With DD-r2SCAN, we obtain for As_N-Fe_Ga in alpha-gallium nitride (lowest-energy configuration for each charge state) (remark: not checked against measurements) a relaxation volume of the defect with charge +1, electron chemical potential at the VBM of 15.8 Å³, a relaxation volume for q = +1, E_F at the CBM of 21.8 Å³, a gradient of formation energy against tensile biaxial strain, (001) plane, charge +1, p-type limit (E_F at VBM) of -452 meV/% and a dE^f/dε under [100] uniaxial tension, charge state +1, E_F = E_V of -152 meV/%.

With r2SCAN, we obtain for C_Si-C_Si in β-silicon nitride (lowest-energy configuration for each charge state) (remark: not checked against measurements) a relaxation volume of the defect with charge -2, electron chemical potential at the VBM of -7.3 Å³, a relaxation volume for q = -2, E_F at the CBM of -12.0 Å³, a gradient of formation energy against tensile biaxial strain, (001) plane, charge -2, p-type limit (E_F at VBM) of 347 meV/%, a strain sensitivity of the defect formation energy under [100] uniaxial tensile stress, signed minimum over orientations (q = -2, Fermi level at VBM) of 36 meV/% and a strain coefficient of the formation energy (tension positive) for uniaxial loading along [100] with free lateral relaxation, most positive over orientations, charge -2, Fermi level at E_V of 221 meV/%.

With PBEsol, we obtain for F_O-V_O in cubic scandium oxide (in the lowest-energy configuration along its migration path) (remark: a rival form or path lies close; not checked against measurements) a relaxation volume of the defect with charge +1, electron chemical potential at the VBM of 0.9 Å³ and a relaxation volume for q = +1, E_F at the CBM of 1.9 Å³.

With r2SCAN, we obtain for a Pt_i center in monoclinic zirconia (in the lowest-energy configuration along its migration path) (remark: a rival form or path lies close; not checked against measurements) a relaxation volume of the defect with charge +2, electron chemical potential at the VBM of 13.0 Å³ and a relaxation volume for q = +2, E_F at the CBM of 13.2 Å³.

With HSE06, we obtain for Mg on Si's site next to interstitial Li in alpha-quartz SiO2 (space group P3221) (in its lowest form at each charge) (remark: the spin is unsure; not checked against measurements) a relaxation volume of the defect with charge +1, electron chemical potential at the VBM of 20.9 Å³ and a relaxation volume for q = +1, E_F at the CBM of 37.7 Å³.

With DD-r2SCAN, we obtain for C_Si-Zn_Si in diamond cubic silicon (lowest-energy configuration for each charge state) a relaxation volume of the defect with charge -2, electron chemical potential at the VBM of -22.7 Å³, a relaxation volume for q = -2, E_F at the CBM of -17.3 Å³, a gradient of formation energy against tensile biaxial strain, (001) plane, charge -2, p-type limit (E_F at VBM) of 178 meV/%, a strain sensitivity of the defect formation energy under [110] uniaxial tensile stress, signed minimum over orientations (q = -2, Fermi level at VBM) of 75 meV/% and a strain coefficient of the formation energy (tension positive) for uniaxial loading along [110] with free lateral relaxation, most positive over orientations, charge -2, Fermi level at E_V of 91 meV/%.

With DD-r2SCAN, we obtain for Sr on Hf's site next to Ta on Hf's site in HfZrO4 (space group Pc) (an ordered alloy, in its lowest form at each charge) (remark: not checked against measurements) a relaxation volume of the defect with charge -2, electron chemical potential at the VBM of 13.6 Å³ and a relaxation volume for q = -2, E_F at the CBM of 9.3 Å³.

Calculations on a Ge_i center in tetragonal zirconium silicate (space group I4_1/amd) (in the lowest-energy configuration along its migration path) with r2SCAN (remark: depends on the cell's size; a rival form or path lies close; an unsure charge correction; not checked against measurements) yield a relaxation volume of the defect with charge +4, electron chemical potential at the VBM of 16.4 Å³ and a relaxation volume for q = +4, E_F at the CBM of 34.1 Å³.

Calculations on a Rh_Ge center in germanium-I (lowest-energy configuration for each charge state) with r2SCAN (remark: the spin is unsure) yield a relaxation volume of the defect with charge -1, electron chemical potential at the VBM of -3.9 Å³, a relaxation volume for q = -1, E_F at the CBM of -11.4 Å³, a lower bound over defect orientations of the formation energy change per unit tensile biaxial strain in the (001) plane, charge -1, Fermi level at VBM of -47 meV/%, an upper bound over defect orientations of the formation energy change per unit tensile biaxial strain in the (001) plane, charge -1, Fermi level at VBM of 58 meV/%, a strain sensitivity of the defect formation energy under [110] uniaxial tensile stress, signed minimum over orientations (q = -1, Fermi level at VBM) of -104 meV/% and a strain coefficient of the formation energy (tension positive) for uniaxial loading along [110] with free lateral relaxation, most positive over orientations, charge -1, Fermi level at E_V of 58 meV/%.

With r2SCAN, we obtain for F_O-N_O in hafnon (hafnium silicate) (lowest-energy configuration for each charge state) (remark: the pair may not be bound; not checked against measurements) a relaxation volume of the defect with charge +2, electron chemical potential at the VBM of 3.4 Å³, a relaxation volume for q = +2, E_F at the CBM of 11.3 Å³, a gradient of formation energy against tensile biaxial strain, (001) plane, charge +2, p-type limit (E_F at VBM) of -4 meV/%, a strain sensitivity of the defect formation energy under [100] uniaxial tensile stress, signed minimum over orientations (q = +2, Fermi level at VBM) of -8 meV/% and a strain coefficient of the formation energy (tension positive) for uniaxial loading along [100] with free lateral relaxation, most positive over orientations, charge +2, Fermi level at E_V of 4 meV/%.

With r2SCAN, we obtain for Be_B-V_B in c-boron nitride (lowest-energy configuration for each charge state) (remark: the pair may not be bound; not checked against measurements) a relaxation volume of the defect with charge -2, electron chemical potential at the VBM of 4.8 Å³, a relaxation volume for q = -2, E_F at the CBM of 3.7 Å³, a lower bound over defect orientations of the formation energy change per unit tensile biaxial strain in the (001) plane, charge -2, Fermi level at VBM of -225 meV/%, an upper bound over defect orientations of the formation energy change per unit tensile biaxial strain in the (001) plane, charge -2, Fermi level at VBM of -119 meV/%, a strain sensitivity of the defect formation energy under [110] uniaxial tensile stress, signed minimum over orientations (q = -2, Fermi level at VBM) of -147 meV/% and a strain coefficient of the formation energy (tension positive) for uniaxial loading along [110] with free lateral relaxation, most positive over orientations, charge -2, Fermi level at E_V of -48 meV/%.

With r2SCAN, we obtain for H trapped at a vacancy of Nb in hexagonal niobium disilicide (space group P6_222) (H with 2 Si and 1 Nb neighbors) (remark: rough, from a coarse k-mesh) a defect relaxation volume of -2.8 Å³.